| compound | space group | case | functional | remark | result |
|---|---|---|---|---|---|
| Y2TaNbO8 | Pnc2, No. 30 | P = 12 GPa | r2SCAN meta-GGA | doubtful | reciprocal of the direction-averaged inverse hole effective mass 3.715 m₀ |
| In4SiS4 | Cc, No. 9 | - | r2SCAN meta-GGA | - | reciprocal of the direction-averaged inverse hole effective mass 0.268 m₀ |
| pseudobrookite MgTi2O5 | - | [010], [100] shear strain component = +3.6% | DFT (PBEsol) | - | reciprocal of the direction-averaged inverse hole effective mass 1.052 m₀; ΔE vs. the undeformed cell 2.343 meV atom⁻¹; shearing stress 1.845 GPa |
| LaLuO3 | P3m1, No. 156 | - | DFT (PBEsol) | - | reciprocal of the direction-averaged inverse hole effective mass 1.148 m₀ |
| orthorhombic AgCNS | Pnnm, No. 58 | +1% biaxial strain parallel to (001) | DFT (PBEsol) | - | reciprocal of the direction-averaged inverse hole effective mass 0.785 m₀; ΔE vs. the undeformed cell 0.172 meV atom⁻¹; mean in-plane stress (negative in compression) 0.256 GPa |
| CdCN2 | R-3m, No. 166 | -2.4% biaxial strain parallel to (0001) | vdW-DF-cx | doubtful | reciprocal of the direction-averaged inverse hole effective mass 0.815 m₀ |
| AuGaSTe | Cc, No. 9 | - | DFT (PBEsol) | - | reciprocal of the direction-averaged inverse hole effective mass 0.508 m₀ |
| ZnSnN2 | Pna21 | on the lattice of ZnGeN2 | r2SCAN meta-GGA | - | reciprocal of the direction-averaged inverse hole effective mass 0.337 m₀ |
| Li2SOH2 | P1, No. 1 | P1 configuration, 58% heteroatomic pairs | AM05 | - | reciprocal of the direction-averaged inverse hole effective mass 1.049 m₀ |
| RbK4AgAs2 | R-3m | - | r2SCAN meta-GGA | doubtful | reciprocal of the direction-averaged inverse hole effective mass 1.051 m₀ |
| Sr2SnS3 | C2/c, No. 15 | - | PBEsol+D3 | - | reciprocal of the direction-averaged inverse hole effective mass 0.917 m₀ |
| Mg3TeSe2 | Immm, No. 71 | - | WC | - | reciprocal of the direction-averaged inverse hole effective mass 0.463 m₀ |
| Al3GaO4 | C2 | +2% biaxial strain in the (001) plane, other dimensions held | MS2 | - | reciprocal of the direction-averaged inverse hole effective mass 1.246 m₀ |
| Li2MnSiSe4 | I-42m, No. 121 | - | DFT (PBEsol) | doubtful | reciprocal of the direction-averaged inverse hole effective mass 0.715 m₀ |
| MgPb3TeS2Se | P1, No. 1 | P = 0.5 GPa | DFT (PBEsol) | - | reciprocal of the direction-averaged inverse hole effective mass 0.222 m₀ |
| GaS | R-3m, No. 166 | under uniaxial strain of -1.2% in the [11-20] direction | r2SCAN+D3(BJ) | - | reciprocal of the direction-averaged inverse hole effective mass 0.462 m₀; ΔE vs. the undeformed cell 1.165 meV atom⁻¹; σ_uniaxial (tensile > 0) -1.369 GPa |
| Na3Ba3Sb2Bi | P-62m | at 3 GPa | vdW-DF3-opt2 | - | reciprocal of the direction-averaged inverse hole effective mass 0.216 m₀ |
| BAs | P42/mnm, No. 136 | - | GFN1-xTB (tight binding) | - | reciprocal of the direction-averaged inverse hole effective mass 0.283 m₀ |
| C6H5BrN2 | P-1, No. 2 | P = 2 GPa | r2SCAN+D4 | doubtful | reciprocal of the direction-averaged inverse hole effective mass 6.684 m₀ |
| C7H3F2As | P21/m, No. 11 | - | HSE12s | doubtful | reciprocal of the direction-averaged inverse hole effective mass 2.976 m₀ |
| Mg2SnCdSe4 | C2/m, No. 12 | -1.5% biaxial strain parallel to (010) | DFT (PBEsol) | doubtful: the gap is so narrow that the bands may be inverted | reciprocal of the direction-averaged inverse hole effective mass 0.424 m₀ |
| Ga3Al5PAs7 | Pm | +1.6% uniaxial strain along [001], other dimensions held | r2SCAN meta-GGA | - | reciprocal of the direction-averaged inverse hole effective mass 0.225 m₀; ΔE vs. the undeformed cell 2.689 meV atom⁻¹; σ_uniaxial (tensile > 0) 2.428 GPa |
| Cu2CdSiSe2Te2 | C2 | - | LAK | - | reciprocal of the direction-averaged inverse hole effective mass 0.268 m₀ |
| Rb2LiRhF6 | Fm-3m, No. 225 | - | HSE06 hybrid DFT | doubtful | reciprocal of the direction-averaged inverse hole effective mass 6.072 m₀ |
| BaSrLaTaO6 | Cm, No. 8 | under uniaxial strain of -3% in the [001] direction | r2SCAN meta-GGA | doubtful | reciprocal of the direction-averaged inverse hole effective mass 3.676 m₀ |
| GaAlBSb3 | Cm | - | AK13 | - | reciprocal of the direction-averaged inverse hole effective mass 0.143 m₀ |
| MgIn2HfO6 | R-3 | -1.5% uniaxial strain along [1-100], other dimensions held | r2SCAN meta-GGA | doubtful | reciprocal of the direction-averaged inverse hole effective mass 1.605 m₀ |
| C5H3ClN2O2 | P1, No. 1 | P = 4 GPa | vdW-DF-cx | doubtful | reciprocal of the direction-averaged inverse hole effective mass 4.641 m₀ |
| KPtO6I | P312, No. 149 | - | TM | doubtful | reciprocal of the direction-averaged inverse hole effective mass 7.731 m₀ |
| SrCuSF | P4/nmm, No. 129 | - | vdW-DF3-opt2 | doubtful | reciprocal of the direction-averaged inverse hole effective mass 0.888 m₀ |
| C10H12N2 | P21/c, No. 14 | P = 1 GPa | PBEsol+D3(BJ) | - | reciprocal of the direction-averaged inverse hole effective mass 1.758 m₀ |
| Cd3ZnSTe3 | R3m | - | DFT (PBEsol) | doubtful: the gap is so narrow that the bands may be inverted | reciprocal of the direction-averaged inverse hole effective mass 0.125 m₀ |